DFT results

tungsten silicide (W5Si3) in #140, Si(i) defect by PBEsol + dilute-defect thermodynamics (remark: not checked against measurements) -> low-temperature effective formation energy at exact stoichiometry 5.27 eV
[Al(C2H7O7P2)(H2O)4]²⁺ complex in water, octahedral, singlet, ligand bound by 2 phosphoryl O, protonated at alcohol O and phosphoryl O ×3; ligand, in any protonation state: 1-hydroxyethane-1,1-diphosphonate by ωB97M-V/SMD//B3LYP-D4 with no outer waters -> energy of the highest occupied molecular orbital -10.630 eV, lowest virtual orbital energy ε_L (possibly a diffuse state) 0.319 eV, solvation energy from a continuum solvent model -943.0 kJ mol⁻¹, dipole moment relative to the centre of mass 24.68 D
CH2CHCCH on the Al-terminated (110) surface of Al3Ta by RPBE//rev-vdW-DF2 (remark: the same calculation in rev-vdW-DF2 missed its lab check) -> adsorption energy E_ads (negative = bound) -1.17 eV, reaction energy of formation from gaseous CH4 and gaseous H2 5.95 eV
amorphous InGaZnO4 with a low mass density of 4.75 g cm⁻³, O atom (bonded to 3 Ga; 3.54 Å from the defect) at interstitial H (charge -1; as a hydroxyl; nearest metals Ga at 2.4 Å, Zn at 2.7 Å, In at 2.7 Å, In at 2.9 Å and Ga at 2.9 Å) by r2SCAN (remark: such values missed their lab check; a learned potential made the glass; it may ionize in a larger cell; metals trap two of the electrons, and in HSE06 such forms are almost never as stable as charge +1) -> ¹⁷O NMR quadrupolar coupling parameter C_Q 5.53 MHz, electric-field-gradient (EFG) asymmetry η 0.30
gas-phase dissociative ionization e⁻ + PH2Et → PH2 + C2H5⁺ + 2 e⁻ by B2GP-PLYP-D3(BJ)//ωB97X-D3(BJ) (remark: not checked against measurements) -> reaction threshold energy from thermochemistry at 0 K 10.94 eV
ZrClBr2⁻ + Cl dissociation channel of isolated ZrCl2Br2⁻ by ωB97M-V//ωB97X-D3(BJ) (remark: not checked against measurements; a ground state's spin is unsure) -> dissociation energy at 0 K 5.16 eV
Cu2O(100) with bridging OH at an areal density of 5.6/nm², standing in for copper's native oxide, reaction Ru(tmm)(CO)3 → Ru(tmm)(CO)2* + CO (Ru(tmm)(CO)3 = tricarbonyl(trimethylenemethane)ruthenium) at a full inhibitor layer of acetylacetone (enol) (bound by Hacac + OH* → C5H7O2* + H2O; 2.8 per nm²), less one molecule per cell,, 10 Pa gas pressure, 1.43 nm² cell by transition-state theory on r2SCAN+rVV10 (remark: not checked against measurements; from a constrained structure, not a true saddle; with estimated vibrations) -> log10 of the net rate per site in s⁻¹ at 150 °C, ignoring competing reactions -11.9, log10 of the net rate per site in s⁻¹ at 250 °C, ignoring competing reactions -9.9, log10 of the net rate per site in s⁻¹ at 350 °C, ignoring competing reactions -8.5
gas-phase reaction Hf(CH3O)(MeCp)2(CH3) + SiH3NHSiH3 → Hf(N(SiH3)2)(MeCp)2(CH3) + CH3OH, second reactant: a molecular model of an imide bridge; surface modeled: silicon nitride by transition-state theory with Eckart tunneling on r2SCAN-D4//ωB97X-D3(BJ) (remark: not checked against measurements) -> base-10 logarithm of the limiting high-pressure rate constant k_∞ in cm³ molecule⁻¹ s⁻¹ at 100 °C -25.9, base-10 logarithm of the limiting high-pressure rate constant k_∞ in cm³ molecule⁻¹ s⁻¹ at 200 °C -24.1, base-10 logarithm of the limiting high-pressure rate constant k_∞ in cm³ molecule⁻¹ s⁻¹ at 300 °C -22.9, base-10 logarithm of the limiting high-pressure rate constant k_∞ in cm³ molecule⁻¹ s⁻¹ at 400 °C -22.0
CCHCH2CCCH2CH2CHO adsorbed on Ir(211) by rev-vdW-DF2 (remark: this method missed its lab check) -> E_form (ref. CH4(g), H2O(g), H2(g)) 6.16 eV
the reaction CH3CH2C* → CH3CHC* + H* on Ru(10-15) by optB88-vdW//rev-vdW-DF2 (remark: not checked against measurements) -> ΔE_rxn (species adsorbed separately) -0.35 eV
substrate-free Hf0.5Zr0.5O2 film 8 cation layers thick, cut parallel to the (100) plane of the tetragonal P42/nmc crystal, indexing basis (a, b, c) = (3.6, 3.6, 5.2) Å, interleaved Hf and Zr planes, ε_∥ = +3% (biaxial), both faces bare by PBEsol on r2SCAN+rVV10 geometries (remark: not checked against measurements) -> parent-crystal energy at the film's strain, referenced to the bulk monoclinic P21/c phase at zero strain 155.0 meV per cation
α-quartz SiO2 in P3221, Al on Si's site, charge +1, spin 1, about C2 symmetry, nucleus: O with 1 Si at 1.60 Å and 1 Al at 1.67 Å, 2.79 Å from the atom with the most spin, mean of 2 alike by r2SCAN on HSE06 geometries (remark: HSE06, which gave the structure, may spread the hole too far) -> nuclear quadrupole coupling constant of ¹⁷O -2.40 MHz, site spin magnetisation (Voronoi-cell integration) 0.155 electrons
indium arsenide (InAs), B(As) defect by r2SCAN+rVV10 with HSE06 band edges (remark: a further charge may be stable; a charge may not be stable; this method missed its lab check) -> lowest stable charge state -2 e
m-HfO2, Si–vacancy pair moving on the Hf sublattice, path: the lowest for long-range travel along one line, charge -4 by HSE06 (remark: a rival form or path lies close; not checked against measurements) -> lowest principal value of the migration dipole tensor, P_saddle − ⟨P_ground⟩ with the ground state averaged over its orientations (positive when it dilates the lattice) -30.4 eV, ΔP_2 (ΔP_1 ≤ ΔP_2 ≤ ΔP_3), principal values of the saddle-point elastic dipole minus the orientation-averaged ground-state dipole, positive = expansive -16.1 eV, highest principal value of the activation elastic dipole tensor (saddle point minus orientation-averaged ground state, positive for expansion) 1.7 eV
gaseous SnHCl, name: chlorohydridotin by binary-encounter-Bethe (BEB) theory on Hartree-Fock orbitals with an ωB97M-V threshold (remark: not checked against measurements) -> total EI cross section (10 eV) 0.171 Å², total EI cross section (12 eV) 0.674 Å², total EI cross section (15 eV) 2.10 Å², total EI cross section (20 eV) 4.22 Å², total EI cross section (30 eV) 6.64 Å², total EI cross section (50 eV) 8.04 Å²
gaseous AlF2Br, name: bromodifluoroaluminium by ωB97X-D3(BJ) -> center–ligand internuclear distance R(Al–F) 1.637 angstrom, Al–Br separation 2.211 angstrom, smallest angle subtended at aluminum by its bromine and fluorine neighbours 120 °, maximum Br-Al-F angle 121 °, F–Al–F valence angle 119 °